DFT results

When O-precovered Ru(10$\bar{1}$5) (14.8 O per nm²) with adsorbed CCC (1.35 nm² cell) is calculated with RPBE//rev-vdW-DF2 (remark: the same calculation in rev-vdW-DF2 missed its lab check on clean surfaces; the layer rearranges into a higher form than its reference, and a lower one may exist; the search may have missed a lower arrangement of the layer), the reaction energy of formation from gaseous CH$_4$ and gaseous H$_2$ is 8.40 eV and the ΔE$_{ads}$ relative to the clean surface (positive = weaker adsorption) is 3.50 eV.
When Si-precovered Mo(321) (16.2 Si per nm²) with adsorbed SiF$_3$ (1.11 nm² cell) is calculated with RPBE//rev-vdW-DF2 (remark: the same calculation in rev-vdW-DF2 missed its lab check on clean surfaces), the formation energy w.r.t. HF(g) + SiH$_4$(g) + H$_2$(g) is -3.29 eV and the ΔE$_{ads}$ relative to the clean surface (positive = weaker adsorption) is 0.92 eV.
We ran HISS on interstitial molecular O$_2$ in amorphous InGaZnO$_4$ quenched at 270 K/ps (mean over sites beside voids, Fermi level at the conduction band minimum, against O2 gas) (remark: a learned potential made the glass; not checked against measurements, and a related check on crystals missed; without dispersion) and found that its ΔE$_f$ (charge 0) is 0.69 eV, its ΔE$_f$ (charge -1) is -0.56 eV and its ΔE$_f$ (charge -2) is -1.33 eV.